DFT results

GaNbO6Sr2 (311) surface (Fm-3m, No. 225) / r2SCAN / IP: 5.40 eV
FeO3Tl (121) surface (Pnma, No. 62) / r2SCAN+U / IP: 6.44 eV
BaBi3IO4Se (001) surface (P4/nmm, No. 129) / r2SCAN / IP: 5.55 eV
cobalt sulfarsenide (001) surface (Pbca, No. 61), no spin / r2SCAN / IP: 5.46 eV
Au2S2Sn (10-1) surface (P2_1/c, No. 14) / r2SCAN / IP: 5.25 eV
cesium metagermanate (10-10) surface (P6_3, No. 173) / PBEsol / IP: 3.20 eV
Li5O5Sb (010) surface (C2/m, No. 12) / r2SCAN / IP: 5.66 eV
Cs2MgPbTe4 (001) surface (Fddd, No. 70) / r2SCAN+rVV10 / IP: 4.66 eV
AlS3Y (121) surface (Pnma, No. 62) / r2SCAN+rVV10 / IP: 6.23 eV
P4Sn2TeZn3 (103) surface (F222, No. 22) / r2SCAN+rVV10 / IP: 5.35 eV
Ga2LiSbTe2 (001) surface (I-4m2, No. 119) / r2SCAN+rVV10 / IP: 3.82 eV
Ga4NbO8 (10-1) surface (C2/m, No. 12) / r2SCAN / IP: 4.11 eV
zinc nitrate (0001) surface (R-3, No. 148) / r2SCAN+rVV10 / IP: 7.53 eV
O4PbSc2 (100) surface (Pnma, No. 62) / r2SCAN / IP: 4.97 eV
NO5TiWY (310) surface (Pna2_1, No. 33) / r2SCAN / IP: 6.37 eV
B2MnNiO6 (01-12) surface (R-3, No. 148) / r2SCAN+U / IP: 7.94 eV